With r2SCAN meta-GGA, we obtain for Ca₂Al₃Ge (space group R-3m, No. 166) a closest Al–Al contact distance of 2.76 Å, a first-neighbor distance r(Al–Ge) of 2.84 Å and a first-neighbor distance r(Ca–Ge) of 3.24 Å.
Calculations on C₃₂H₂₂F₁₀N₂O₆ (space group P-1, No. 2) with r2SCAN+rVV10 yield a first-neighbor distance r(H–O) of 0.99 Å, a first-neighbor distance r(H–N) of 1.03 Å, a first-neighbor distance r(C–H) of 1.08 Å, a first-neighbor distance r(C–O) of 1.22 Å, a first-neighbor distance r(C–F) of 1.32 Å and a closest C–C contact distance of 1.38 Å.
Calculations on K₂YInCl₆ (space group R3, No. 146) with r2SCAN+rVV10 yield a first-neighbor distance r(Y–Cl) of 2.63 Å, a first-neighbor distance r(In–Cl) of 3.03 Å and a first-neighbor distance r(K–Cl) of 3.06 Å.
Calculations on Gd₄SiS₃ (space group I4/mmm, No. 139) with r2SCAN meta-GGA yield a first-neighbor distance r(Gd–Si) of 2.83 Å and a first-neighbor distance r(Gd–S) of 2.84 Å.
With r2SCAN meta-GGA, we obtain for Sr2RhPd4Sb3 (space group P-4m2) a first-neighbor distance r(Pd–Sb) of 2.60 Å, a first-neighbor distance r(Rh–Pd) of 2.69 Å and a first-neighbor distance r(Sr–Pd) of 3.35 Å.
Calculations on TlGeAsO4 (space group P21/m) with r2SCAN+rVV10 yield a first-neighbor distance r(Ge–O) of 1.70 Å, a first-neighbor distance r(As–O) of 1.78 Å and a first-neighbor distance r(Tl–O) of 2.53 Å.
With r2SCAN+rVV10, we obtain for Ge₄Te₂SeS (space group Fmm2, No. 42) a first-neighbor distance r(Ge–S) of 2.44 Å, a first-neighbor distance r(Ge–Se) of 2.70 Å and a first-neighbor distance r(Ge–Te) of 2.76 Å.
With r2SCAN+U, we obtain for FeSnF₄ (space group P2₁/c, No. 14) a first-neighbor distance r(Fe–F) of 1.98 Å and a first-neighbor distance r(Sn–F) of 2.35 Å.
With r2SCAN meta-GGA, we obtain for Sr₂TlSi₂ (space group Cmmm, No. 65) a closest Si–Si contact distance of 2.38 Å, a first-neighbor distance r(Sr–Si) of 3.23 Å and a first-neighbor distance r(Tl–Si) of 3.27 Å.
Calculations on Ni₃B (space group P2₁/m, No. 11) with r2SCAN meta-GGA yield a first-neighbor distance r(Ni–B) of 1.98 Å.
With r2SCAN meta-GGA, we obtain for Nd2CuScS5 (space group Cmc21) a first-neighbor distance r(Cu–S) of 2.26 Å, a first-neighbor distance r(Sc–S) of 2.47 Å and a first-neighbor distance r(Nd–S) of 2.84 Å.
Calculations on Th5Np3S8 (space group R-3m) with r2SCAN meta-GGA yield a first-neighbor distance r(Np–S) of 2.81 Å and a first-neighbor distance r(Th–S) of 2.84 Å.
With r2SCAN+rVV10, we obtain for La₄AlTe₃ (space group P2/c, No. 13) a first-neighbor distance r(La–Al) of 3.11 Å and a first-neighbor distance r(La–Te) of 3.22 Å.
With r2SCAN+rVV10, we obtain for Rb2Pa2USe6 (space group C2/m) a first-neighbor distance r(Pa–Se) of 2.90 Å, a first-neighbor distance r(U–Se) of 2.95 Å and a first-neighbor distance r(Rb–Se) of 3.43 Å.
Calculations on Cs₂VTe₂S (space group C2/m, No. 12) with r2SCAN+rVV10 yield a first-neighbor distance r(V–S) of 2.23 Å, a first-neighbor distance r(V–Te) of 2.50 Å and a first-neighbor distance r(Cs–S) of 3.63 Å.
With r2SCAN+rVV10, we obtain for CaBiCuSe₃ (space group P2₁/m, No. 11) a first-neighbor distance r(Cu–Se) of 2.47 Å, a first-neighbor distance r(Bi–Se) of 2.90 Å and a first-neighbor distance r(Ca–Se) of 3.02 Å.
Calculations on NiPd4Pt4 (space group I4/mmm) with r2SCAN meta-GGA yield a closest Pt–Pt contact distance of 2.69 Å, a first-neighbor distance r(Ni–Pt) of 2.72 Å and a first-neighbor distance r(Ni–Pd) of 2.73 Å.
Calculations on C7H8O2S (space group P-1) with r2SCAN+rVV10 yield a first-neighbor distance r(C–H) of 1.08 Å, a first-neighbor distance r(C–O) of 1.23 Å, a closest C–C contact distance of 1.37 Å and a first-neighbor distance r(C–S) of 1.70 Å.
Calculations on AgPd₂Se₄ (space group Fd-3m, No. 227) with r2SCAN meta-GGA yield a first-neighbor distance r(Pd–Se) of 2.54 Å and a first-neighbor distance r(Ag–Se) of 2.60 Å.
With r2SCAN meta-GGA, we obtain for Y₃Ag₂Si₄ (space group C2/m, No. 12) a closest Si–Si contact distance of 2.35 Å, a first-neighbor distance r(Ag–Si) of 2.44 Å and a first-neighbor distance r(Y–Si) of 3.00 Å.
Calculations on C26H22N4O2 (space group P-1) with r2SCAN+rVV10 yield a first-neighbor distance r(H–O) of 1.01 Å, a first-neighbor distance r(C–H) of 1.08 Å, a first-neighbor distance r(C–N) of 1.34 Å, a first-neighbor distance r(C–O) of 1.35 Å and a closest C–C contact distance of 1.38 Å.
With r2SCAN+rVV10, we obtain for C₇HClKNO₄ (space group P2₁/c, No. 14) a first-neighbor distance r(O–H) of 1.00 Å, a first-neighbor distance r(C–N) of 1.16 Å, a first-neighbor distance r(C–O) of 1.22 Å, a closest C–C contact distance of 1.36 Å, a first-neighbor distance r(C–Cl) of 1.72 Å and a first-neighbor distance r(K–O) of 2.69 Å.
With r2SCAN+rVV10, we obtain for NaLiY₂Cl₈ (space group Cmmm, No. 65) a first-neighbor distance r(Li–Cl) of 2.55 Å, a first-neighbor distance r(Y–Cl) of 2.59 Å and a first-neighbor distance r(Na–Cl) of 2.73 Å.
With r2SCAN meta-GGA, we obtain for Ti₅MoRu₄ (space group P4/mmm, No. 123) a first-neighbor distance r(Ti–Ru) of 2.64 Å and a first-neighbor distance r(Ti–Mo) of 2.70 Å.
With r2SCAN+rVV10, we obtain for Sc₂Br₃Cl (space group C2/m, No. 12) a first-neighbor distance r(Sc–Cl) of 2.61 Å and a first-neighbor distance r(Sc–Br) of 2.70 Å.
With r2SCAN meta-GGA, we obtain for NdPt (space group Pnma, No. 62) a closest Pt–Pt contact distance of 2.95 Å and a first-neighbor distance r(Nd–Pt) of 2.96 Å.
Calculations on C₁₄H₁₃BrClN₃O₃ (space group P-1, No. 2) with r2SCAN+rVV10 yield a first-neighbor distance r(C–Cl) of 1.74 Å and a first-neighbor distance r(C–Br) of 1.89 Å.
With r2SCAN meta-GGA, we obtain for Ta₂RhAl₃ (space group P6₃/mmc, No. 194) a first-neighbor distance r(Rh–Al) of 2.50 Å and a closest Ta–Ta contact distance of 2.86 Å.
Calculations on CoFeRh4S8 (space group F-43m) with r2SCAN meta-GGA yield a first-neighbor distance r(Co–S) of 2.29 Å, a first-neighbor distance r(Fe–S) of 2.30 Å and a first-neighbor distance r(Rh–S) of 2.37 Å.
With r2SCAN meta-GGA, we obtain for Y₆PtSe₂S₃ (space group C2/m, No. 12) a first-neighbor distance r(Y–S) of 2.75 Å, a first-neighbor distance r(Y–Pt) of 2.78 Å and a first-neighbor distance r(Y–Se) of 2.88 Å.
Calculations on Y2RuAu (space group Fm-3m) with r2SCAN meta-GGA yield a first-neighbor distance r(Y–Au) of 3.02 Å and a first-neighbor distance r(Y–Ru) of 3.02 Å.
Calculations on Hf₃Zr₃NiSb₂ (space group P-62m, No. 189) with r2SCAN meta-GGA yield a first-neighbor distance r(Hf–Ni) of 2.59 Å and a first-neighbor distance r(Zr–Sb) of 2.98 Å.